Calculated properties

## AbbA BccB → AbbA CaaC sliding transition in GaSe-type In₂SSe bilayers with Se faces at the interface (S-In-In-Se below, Se-In-In-S above), registry given bottom first, anions in caps
r²SCAN+rVV10 results
remark: not checked against measurements
barrier height per unit area along the sliding path: 1.246 meV Å⁻²
max. interlayer shear stress: 277 MPa
C11 (2D, monolayer): 63.2 N/m
C12 (2D, monolayer): 18.8 N/m